With rMS-RPBEl, we obtain for a neutral In vacancy (V<sub>In</sub>) in trigonal Ga<sub>3</sub>InN<sub>2</sub>As<sub>2</sub> (space group P3m1) (32-atom cell, from the pure elements) (remark: doubtful: it includes the strain energy of another functional's geometry) a defect formation energy of -1.60 eV.
Calculations on a neutral Ge vacancy (V<sub>Ge</sub>) (site 4 of 5) in monoclinic SnGe<sub>5</sub> (space group P2<sub>1</sub>) (24-atom cell, Sn-rich) with MACE-MPA-0 (machine-learned potential) yield a defect formation energy of 1.44 eV.
With BEEF-vdW, we obtain for a neutral Zn vacancy (site 3 of 3) in Ca2Zn4Ga3Si (space group P-4m2) (30-atom cell, from the pure elements) (remark: doubtful: it includes the strain energy of another functional's geometry) a defect formation energy of 0.10 eV.
Calculations on a neutral As vacancy in UAs (space group Fm-3m) (32-atom cell, As-rich) with DFT (PBEsol) yield a defect formation energy of 4.28 eV.
With DFT (r2SCAN), we obtain for the neutral B interstitial (B<sub>i</sub>) in monoclinic Zn<sub>5</sub>Au<sub>2</sub>Ir (space group C2/m) (32-atom cell, from the pure elements) a defect formation energy of 1.32 eV.
With DFT (PBEsol), we obtain for a neutral Sc vacancy (V<sub>Sc</sub>) (8-fold site) in rhombohedral AlCu<sub>2</sub>AgSc<sub>4</sub> (space group R-3m) (32-atom cell, from the pure elements) a defect formation energy of 2.15 eV.
With DFT (r2SCAN), we obtain for a neutral S vacancy (Vac<sub>S</sub>) (site 2 of 3) in trigonal V<sub>2</sub>Mo<sub>2</sub>S<sub>3</sub>Te<sub>5</sub> (space group P3m1) (36-atom cell, from the pure elements) (remark: doubtful: it includes the strain energy of another functional's geometry) a defect formation energy of 1.04 eV.
With DFT (PBEsol), we obtain for a neutral Ru vacancy (V<sub>Ru</sub>) (14-fold site) in orthorhombic SnRu<sub>6</sub>Hf<sub>5</sub> (space group Immm) (24-atom cell, from the pure elements) a defect formation energy of 1.94 eV.
With MACE-MPA-0 (machine-learned potential), we obtain for a neutral Te vacancy (V<sub>Te</sub>) (site 1 of 2) in rhombohedral Y<sub>8</sub>As<sub>3</sub>Te<sub>4</sub>S (space group R-3m) (32-atom cell, from the pure elements) a defect formation energy of 3.76 eV.
With DFT (PBEsol), we obtain for a neutral Pt antisite on the Pd site (Pt<sub>Pd</sub>) (site 1 of 2) in tetragonal Pd<sub>6</sub>PtCr (space group P4/mmm) (32-atom cell, from the pure elements) a defect formation energy of -0.17 eV.
Calculations on a neutral As vacancy (V<sub>As</sub>) (site 1 of 3) in orthorhombic Al<sub>5</sub>GaP<sub>3</sub>As<sub>3</sub> (space group Pmm2) (24-atom cell, from the pure elements) with DFT-LDA (remark: doubtful: it includes the strain energy of another functional's geometry) yield a defect formation energy of 4.00 eV.
Calculations on a neutral In vacancy (V<sub>In</sub>) (site 2 of 5) in monoclinic Al<sub>3</sub>In<sub>5</sub>As<sub>8</sub> (space group Cm) (32-atom cell, from the pure elements) with PET-OMat-S (machine-learned potential) yield a defect formation energy of 3.04 eV.
Calculations on the neutral C interstitial (C<sub>i</sub>) in monoclinic ZnAgPd<sub>3</sub> (space group C2/m) (30-atom cell, from the pure elements) with DFT (r2SCAN) yield a defect formation energy of 1.88 eV.
Calculations on a neutral Co vacancy (V<sub>Co</sub>) in tetragonal CoLa<sub>2</sub>MgC (space group P4/mmm) (30-atom cell, from the pure elements) with DFT (r2SCAN) yield a defect formation energy of 3.00 eV.
With DFT (r2SCAN), we obtain for a neutral In vacancy in Ta4InC2As (space group P-6m2) (32-atom cell, from the pure elements) a defect formation energy of 2.09 eV.
With r²SCAN+SOC, we obtain for a neutral Ti vacancy (V<sub>Ti</sub>) (site 3 of 3) in tetragonal InIr<sub>4</sub>Ti<sub>3</sub> (space group P4/mmm) (32-atom cell, from the pure elements) (remark: doubtful: it includes the strain energy of another functional's geometry) a defect formation energy of 3.29 eV.